At the HSE06 on r2SCAN+rVV10 geometries level, a 5-layer stack of WS2 in AbA BcB CaC AcA BaB stacking (stacking listed bottom to top, anions in uppercase) (remark: not checked against measurements) shows a valence band maximum relative to the vacuum above (at Γ) of -5.496 eV, a share of the valence band maximum on layer 1 from the bottom of 3 %, a share of the valence band maximum on layer 2 from the bottom of 21 %, a share of the valence band maximum on layer 3 from the bottom of 40 %, a share of the valence band maximum on layer 4 from the bottom of 30 % and a share of the valence band maximum on layer 5 from the bottom of 6 %.
According to HSE06 on r2SCAN+rVV10 geometries, SnS-type monolayer SnS (armchair strain: +4%, zigzag axis: fixed, ions relaxed, initial structure: polar) (remark: not checked against measurements) has a valence band maximum relative to the vacuum above (at Γ) of -5.255 eV and a conduction band minimum relative to the vacuum above (at 0.80 of the way from Γ to Y) of -2.980 eV.
According to rev-vdW-DF2, a 4-layer stack of H-MoTe2 in AbA CaC BcB CbC stacking (sites lettered from the bottom, anions in capitals) (remark: not checked against measurements) has a valence band maximum relative to the vacuum above of -4.946 eV and a conduction band minimum relative to the vacuum above of -4.137 eV.
At the HSE06 on r2SCAN+rVV10 geometries level, a 5-layer stack of WSe2 in AbA BcB CbC BcB CaC stacking (stacking listed bottom to top, anions in uppercase) (remark: not checked against measurements) shows a valence band maximum relative to the vacuum above (at Γ) of -5.288 eV, a share of the valence band maximum on layer 1 from the bottom of 4 %, a share of the valence band maximum on layer 2 from the bottom of 22 %, a share of the valence band maximum on layer 3 from the bottom of 37 %, a share of the valence band maximum on layer 4 from the bottom of 29 % and a share of the valence band maximum on layer 5 from the bottom of 8 %.
According to DFT-r2SCAN, a single SnSe sheet adopting the SnS crystal structure (strained by +2% along zigzag and clamped along armchair, atoms relaxed from a polar structure) (remark: not checked against measurements) has a valence band maximum relative to the vacuum above of -4.851 eV and a conduction band minimum relative to the vacuum above of -3.214 eV.
At the HSE06 on r2SCAN+rVV10 geometries level, an antiparallel two-layer stack with HfSe2 below, PtSe2 above and atomic planes ordered AbC BaC from the bottom up (bottom-up stacking notation, uppercase anions, strained into a commensurate 1×1 cell) (remark: not checked against measurements) shows a valence band maximum relative to the vacuum above (at Γ) of -6.130 eV, a share of the valence band maximum on layer 1 from the bottom of 57 %, a share of the valence band maximum on layer 2 from the bottom of 43 %, a conduction band minimum relative to the vacuum above (at M) of -5.011 eV, a share of the conduction band minimum on layer 1 from the bottom of 99 % and a share of the conduction band minimum on layer 2 from the bottom of 1 %.
At the optB86b-vdW level, a parallel bilayer of MoSe2 in AbA BcB stacking (at -2% biaxial strain, sites lettered from the bottom, anions in capitals) (remark: not checked against measurements) shows a valence band maximum relative to the vacuum above of -5.396 eV and a conduction band minimum relative to the vacuum above of -4.161 eV.
At the rev-vdW-DF2 level, the polar AbA BcB configuration of parallel bilayer MoS2 (under +2% biaxial strain, stacking listed bottom to top, anions in uppercase) (remark: not checked against measurements) shows a valence band maximum relative to the vacuum above of -5.617 eV and a conduction band minimum relative to the vacuum above of -4.794 eV.